Q: What does PBEsol give for Ba1 F2 I2 Sr1 in P2$_1$/m?
A: The mean electron mass is 0.35 electron masses.